Computed values

DFT-r2SCAN run on hexagonal AlAuTi [P63/mmc, No. 194] finished: energy of the FM state above the lowest magnetic order (collinear or noncollinear) = 13 meV per magnetic atom